First-principles data

orthorhombic titanium disilicide (TiSi2) (Fddd), free-standing (111) nanofilm (thickness 1.24 nm), a the shortest and c the longest lattice parameter, 20-atomic-layer film, Si-terminated top and bottom by a cut 0.28 Å above the next Si layer, F coverage of 4.4 atoms/nm² as an ordered layer on the top face, temperature 300 K, transport direction [1-10], partitioned by atomic-sphere projection; r2SCAN meta-GGA; relative contribution of atomic layer 6 from the top (silicon) to the ballistic conductance: 1.4 %; relative contribution of atomic layer 7 from the top (silicon) to the ballistic conductance: 1.2 %; relative contribution of atomic layer 8 from the top (silicon) to the ballistic conductance: 1.2 %; relative contribution of atomic layer 9 from the top (silicon) to the ballistic conductance: 1.2 %; relative contribution of atomic layer 10 from the top (titanium) to the ballistic conductance: 10.7 %; relative contribution of atomic layer 11 from the top (titanium) to the ballistic conductance: 10.8 %
Re (P63/mmc), free-standing 0.74 nm diameter [2-1-10] nanowire, 8 atoms per repeat, 300 K, current along the wire, by projection on atomic spheres; r2SCAN meta-GGA (remark: partly reconstructed from the ideal cut); fraction of the ballistic conductance carried by undercoordinated atoms: 93.0 %
TaP (I41md), free-standing 3.04 nm thick (112) film, 28 atomic layers, unlike faces with the top one Ta-terminated, 300 K, current along [1-10], by projection on atomic spheres; r2SCAN meta-GGA (remark: magnetic here, unlike the bulk, perhaps spuriously; functionals differ widely on its moments); relative contribution of atomic layer 13 from the top (tantalum) to the ballistic conductance: 2.5 %; relative contribution of atomic layer 14 from the top (phosphorus) to the ballistic conductance: 0.1 %; relative contribution of atomic layer 15 from the top (tantalum) to the ballistic conductance: 2.4 %; relative contribution of atomic layer 16 from the top (phosphorus) to the ballistic conductance: 0.1 %; relative contribution of atomic layer 17 from the top (tantalum) to the ballistic conductance: 2.7 %; relative contribution of atomic layer 18 from the top (phosphorus) to the ballistic conductance: 0.2 %
trigonal Al3 Pt2 (P-3m1), free-standing (0001) nanofilm (thickness 2.08 nm), 20-atomic-layer slab, Al-terminated on both sides, unrelaxed spacing of 0.97 Å to the subsurface Pt layer, T = 300 K, transport along [11-20], projected onto atomic spheres; r2SCAN meta-GGA; relative contribution of atomic layer 7 from the top (platinum) to the ballistic conductance: 10.5 %; relative contribution of atomic layer 8 from the top (aluminum) to the ballistic conductance: 1.8 %; relative contribution of atomic layer 9 from the top (platinum) to the ballistic conductance: 10.5 %; relative contribution of atomic layer 10 from the top (aluminum) to the ballistic conductance: 1.7 %